Simulation summary

r2SCAN+rVV10 predicts that InAlGa₄N₂As₄ (space group P1, #1) has a density of electronic states g(E) within roughly 0.4 eV on either side of the Fermi level of 0.036 states/eV per atom.
HSE06 predicts that Ag₄S₃ (space group I4₁/amd, #141) has an E_f of 0.0 eV per atom.
r²SCAN predicts that CoAuSn2 (space group P-3m1) has a phonon resistivity ρph perpendicular to c at T = 300 K of 8.476 uOhm cm, a 300 K lattice-scattering resistivity along c of 33.51 uOhm cm, a λe-ph of 0.350 and a mean free path of electrons at 300 K of 9.643 nm.
SevenNet-l3i5 (machine-learned potential) predicts that Ni₂PtIrSi₂ (space group P4mm, #99) has a bulk modulus B0 of 264 GPa.
HSE06 predicts that AgNiSc₂ (space group P4/mmm, #123) has a density of electronic states g(E) within roughly 0.2 eV on either side of the Fermi level of 0.569 states/eV per atom, an average Fermi velocity of 6.007 10⁵ m/s, a GH of 38.11 GPa, a Hill Young's modulus EH of 100.9 GPa, a c11 of 162.6 GPa and a c12 of 53.70 GPa.
rSCAN predicts that MgBe2ZnS4 (space group P-42m) has a V/N of 18 Å³ per atom.
rSCAN gives AgCu2Al4 (space group I4/mmm) a density of electronic states g(E) within roughly 0.2 eV on either side of the Fermi level of 0.279 states/eV per atom.
LDA predicts that In3GaP2Sb2 (space group Cm) (at 1 GPa) has a V/N of 27 Å³ per atom.
HSE06 predicts that Li₅PTe (space group P4/mmm, #123) (remark: doubtful) has a hole effective mass (harmonic mean over directions) of 0.492 m₀.
GGA-PBEsol gives Zn₂Ni₂Co₃FeN₂ (space group Fmmm, #69) a density of electronic states g(E) within roughly 0.4 eV on either side of the Fermi level of 0.954 states/eV per atom, a spin polarization near EF of -25.85 %, a GH of 84.78 GPa, a Hill Young's modulus EH of 222.6 GPa, a highest zone-center phonon frequency of the computed cell of 732.0 cm^-1 and a maximum local spin moment of 1.683 Bohr magnetons.
revTPSS gives gallium(II) oxide (space group Immm, #71) (at 8 GPa) a V/N of 13 Å³ per atom.
vdW-DF2 gives Ag2ZnSiS4 (space group I-42m) a hole effective mass (harmonic mean over directions) of 1.155 m₀, a GH of 18.59 GPa, a Hill Young's modulus EH of 49.73 GPa, a c11 of 64.48 GPa and a c12 of 42.08 GPa.
GGA-PBEsol predicts that HfCoNiSi3 (space group R3m) (+1% biaxial strain in the (0001) plane, other dimensions held) has a lowest zone-center optical phonon frequency (negative if imaginary) of 107.2 cm^-1.
AM05 gives LiSr2AgO4 (space group P4/mmm) (+3% uniaxial strain along [001], other dimensions held) a lowest zone-center optical phonon frequency (negative if imaginary) of 90.52 cm^-1.
HSE06+BSE gives GaSiCN (space group P3m1, #156) a n at 589 nm including e–h interaction of 2.565.
HSE06+D3(BJ) predicts that TiZrHfTe₆ (space group P312, #149) has a V/N of 27 Å³ per atom.